Calculated properties

Calculations on a defect pair of the O vacancy and a Si-for-La substitution in A-type La2O3 (charge +1, on the O site with 4 La at 2.37 to 2.45 Å, atom: O with 1 Si at 1.71 Å and 3 La at 2.57 to 2.68 Å, 1.7 Å from the defect) with r²SCAN yield a ground-state Bader charge of O of -1.55 e and a Bader charge difference Δq of O (defective minus pristine crystal) of -0.19 e.

With r²SCAN, we obtain for a Se-for-O substitution in monoclinic ZrO2 (charge state +2, at the O site coordinated by 3 Zr at 2.05–2.16 Å) a partial charge q from Bader analysis of one O atom 2.7 Å away from the defect center, the higher in signed value of 2 types there of -1.31 e, a mean Bader charge on 2 O atoms at 2.8 Å from the defect centre of -1.33 e, an O Bader charge (one atom, 2.9 Å from the defect center) of -1.35 e, a Zr Bader charge (one atom, 3.2 Å from the defect center) of 2.62 e, a mean Bader charge on 2 O atoms at 3.3 Å from the defect centre of -1.33 e and an O Bader charge (one atom, 3.5 Å from the defect center) of -1.29 e.

With r²SCAN, we obtain for Y on Hf's site next to Zr on Hf's site in monoclinic HfO2 [P21/c] (charge -1) an O Bader charge (one atom, 0.7 Å from the defect center) of -1.31 e, an O Bader charge (one atom, 2.4 Å from the defect center) of -1.31 e, a mean Bader charge on 2 O atoms at 2.5 Å from the defect centre of -1.33 e, a Hf Bader charge (one atom, 2.7 Å from the defect center) of 2.64 e, a Bader charge on a single O atom at 2.9 Å from the defect centre, the lower of 2 distinct values there of -1.36 e and a partial charge q from Bader analysis of one O atom 2.9 Å away from the defect center, the higher in signed value of 2 types there of -1.30 e.

Calculations on a surface O atom (bonded to Si, and to Sb of the adsorbate; 0.4 Å below the adsorbate-free surface's top heavy atom) beside the adsorbed product of the step O-H* + Sb(NMe2)3 → O-Sb(NMe2)2* + HNMe2 on α-cristobalite SiO2(101) with 4.9 single silanols per nm² (coverage 0.61 per nm²) with r2SCAN on r2SCAN+rVV10 geometries (remark: the product may have lower forms; less sure, as electrons probably drifted into a level that the hole pulls down) yield a net Bader charge of the core-ionized oxygen atom, core-hole charge included of -0.85 e.